Formula & System & Functional & Remark & Result \\
\hline
aqueous oxidation of the Ge-Ge bond of Ge(GeH3)(OH)2-GeH3 (a cluster model of germanium) by peracetic acid with HF & 3 further explicit waters, etchant at 1 mol/L, its parts already together, multistep oxidation & r2SCAN-D4/SMD//B3LYP-D4 & this method missed its lab check; B3LYP-D4 and ωB97M-V disagree, so the saddle may be misplaced; ωB97M-V's barriers for Ge and SiGe are far above those from measured etch rates & activation free energy at 25 °C (largest rise from the reactants or any earlier minimum) 54.6 kJ mol⁻¹; base-10 logarithm of the per-bond Eyring rate in s⁻¹ at 25 °C and a pre-associated etchant concentration of 1 mol L⁻¹ 3.2 \\
Ruddlesden-Popper-type Ca$_3$Hf$_2$O$_7$ & stress-free, space group Cmc21 & r2SCAN+rVV10 & not checked against measurements & ECN of Hf 6; max. Hf displacement from ideal site 0.12 Å; max. O displacement from ideal site 0.68 Å \\
amorphous InGaZnO4 of low density (5.24 g/cm³) & O atom (of a hydroxyl; neighbours Ga at 1.94 Å (which has 4 O), Zn at 2.11 Å (4 O), In at 2.24 Å (6 O); H at 0.974 Å; 0.97 Å from the defect) at interstitial H (charge +1; as a hydroxyl; nearest metals Ga at 2.3 Å, Zn at 2.6 Å, In at 2.6 Å, Zn at 3.1 Å and Zn at 3.4 Å) & r2SCAN & not checked against measurements; a learned potential made the glass; without the cell's charged background, about 0.2 eV higher per unit of positive charge; with the core hole its sign may differ & initial-state O 1s core-level binding energy shift relative to the O average in the defect-free film 1.40 eV; ΔE$_B$(O 1s, initial state) with respect to the same site in the defect-free cell 2.13 eV \\
gaseous GaMe3(PH3) & name: trimethyl(phosphine)gallium & PBE0-D3(BJ)//ωB97X-D3(BJ) & not checked against measurements; the ion is at best metastable & anion VDE 0.97 eV \\